Computed values

detailed balance with unit sticking on r2SCAN+rVV10//rev-vdW-DF2 gives Al(CH3)Cl2 adsorbed on Al/Cu-terminated η2-CuAl(001) (axes b < c < a) (remark: the same calculation in rev-vdW-DF2 missed its lab check on binding energies) a log₁₀ of the desorption rate coefficient in s⁻¹ at 200 °C of -5.7, a log₁₀ of the desorption rate coefficient in s⁻¹ at 300 °C of -1.7 and a log₁₀ of the desorption rate coefficient in s⁻¹ at 400 °C of 1.0.
detailed balance with unit sticking on rev-vdW-DF2 predicts that Al(CH2CHCH2)(CH3)2/Ni2Al3(10-11) (Al-terminated) (remark: this method missed its lab check on binding energies) has a log₁₀ of the desorption rate coefficient in s⁻¹ at 200 °C of -4.7, a log₁₀ of the desorption rate coefficient in s⁻¹ at 300 °C of -0.6 and a log₁₀ of the desorption rate coefficient in s⁻¹ at 400 °C of 2.3.
detailed balance with unit sticking on optB88-vdW//rev-vdW-DF2 gives Al(N,N'-dimethylacetamidinate)Cl2 on Al-terminated NiAl(100) (Me-amd: N,N'-dimethylacetamidinate) (remark: the same calculation in rev-vdW-DF2 missed its lab check on binding energies) a log₁₀ of the desorption rate coefficient in s⁻¹ at 200 °C of -16.6, a log₁₀ of the desorption rate coefficient in s⁻¹ at 300 °C of -9.9 and a log₁₀ of the desorption rate coefficient in s⁻¹ at 400 °C of -5.3.
detailed balance with unit sticking on rev-vdW-DF2 predicts that cyclo[CH2CH2CH2CH2CH2] adsorbed on Al-terminated D0₂₃-ZrAl3(110) (remark: this method missed its lab check on binding energies) has a log₁₀ of the desorption rate coefficient in s⁻¹ at 200 °C of 11.7, a log₁₀ of the desorption rate coefficient in s⁻¹ at 300 °C of 12.3 and a log₁₀ of the desorption rate coefficient in s⁻¹ at 400 °C of 12.7.